First-principles data

Crystal, Space group, Theory, Result
BaLa2Zn3, P4/mmm, r2SCAN meta-GGA, shear modulus 22.9 GPa; Young's modulus 57.5 GPa; Poisson ratio 0.25; density 5.91 g/cm³; hydrostatic bulk modulus 38.9 GPa; universal anisotropy index 0.25
Fe4ZrSc2Si4, "Immm, No. 71", r2SCAN meta-GGA, field gradient Vzz (Sc) -1.33 ×10²¹ V/m²; field gradient's asymmetry (Sc) 0.71; quadrupole coupling size (Sc) 7.09 MHz; highest NQR line (Sc) 1.44 MHz; field gradient Vzz (Zr) -2.66 ×10²¹ V/m²; field gradient's asymmetry (Zr) 0.49
PaLiI6, "C2, No. 5", r2SCAN+rVV10, distance to the next valence band 0.11 eV
Ag2BaAsSe4, "I222, No. 23", r2SCAN+rVV10, states at the Fermi level per eV per atom of its element (Ag 4d) 0.10; states at the Fermi level per eV per atom of its element (Ba 5d) 0.15; states at the Fermi level per eV per atom of its element (As 4s) 0.63; states at the Fermi level per eV per atom of its element (As 4p) 0.037; states at the Fermi level per eV per atom of its element (Se 4p) 0.71